First-principles data

[DFT (r2SCAN)] Al3Fe6Si2V (Cmmm, #65) (remark: without LO-TO splitting): top zone-centre optical mode = 410 cm-1
[DFT (PBEsol)] NbMo2C (Cmcm) (remark: without LO-TO splitting): top zone-centre optical mode = 516 cm-1
[DFT (PBEsol)] AsCaMgPSr (Cmc2_1, #36), at p = 0.5 GPa (remark: without LO-TO splitting): top zone-centre optical mode = 343 cm-1
[DFT (PBEsol)] CCa2Cu2Ge2 (C2/m, #12) (remark: without LO-TO splitting): top zone-centre optical mode = 778 cm-1
[DFT (PBEsol)] Au2CdS3SnTe (Cm, #8) (remark: without LO-TO splitting): top zone-centre optical mode = 328 cm-1
[AM05] rock-salt ZrN (Fm-3m), -2.4% biaxial strain in the (111) plane (remark: without LO-TO splitting): top zone-centre optical mode = 526 cm-1
[PET-OMat-S (machine-learned potential)] In2Na4PSb (Amm2, #38) (remark: without LO-TO splitting): top zone-centre optical mode = 208 cm-1
[PET-MAD-S 1.6 (machine-learned potential)] AuSc5 (C2/m, #12) (remark: without LO-TO splitting): top zone-centre optical mode = 239 cm-1
[hybrid DFT (HSE06)] CGe3Si2Sn2 (Amm2, #38), [001] axis strained by -4.5%, remaining dimensions unchanged (remark: without LO-TO splitting): top zone-centre optical mode = 571 cm-1
[DFT (PBEsol)] BaSr3Ni4Si4 (I4mm), +0.75% biaxial strain in the (100) plane (remark: without LO-TO splitting): top zone-centre optical mode = 359 cm-1
[DFT (r2SCAN)] Al3CuNbTa (R3m, #160), [1-100] axis strained by +2%, remaining dimensions unchanged (remark: without LO-TO splitting): top zone-centre optical mode = 529 cm-1
[vdW-DF3-opt1] FeSi2 (P4/mmm), -1% uniaxial strain along [001] (remark: without LO-TO splitting): top zone-centre optical mode = 565 cm-1
[hybrid DFT (HSE06)] AlGa3N2Sb2 (Pmm2, #25) (remark: without LO-TO splitting): top zone-centre optical mode = 708 cm-1
[DFT (r2SCAN)] ordered Mg0.4Cd0.6S (Imm2, #44), +2% isotropic strain within the (100) plane (remark: without LO-TO splitting): top zone-centre optical mode = 341 cm-1
[MACE-MPA-0 (machine-learned potential)] Hf4Si4TaW3 (I-42m, #121), -2.25% biaxial strain parallel to (001), zero out-of-plane strain (remark: without LO-TO splitting): top zone-centre optical mode = 375 cm-1
[DFT (PBEsol)] I4InNaRb2 (P2/m, #10), +1.5% biaxial strain parallel to (100), zero out-of-plane strain (remark: without LO-TO splitting): top zone-centre optical mode = 110 cm-1